Calculated properties

* AlTaGe [P4/nmm, no. 129]: PET-OMAD-S (machine-learned potential) formation energy per atom -0.24 eV per atom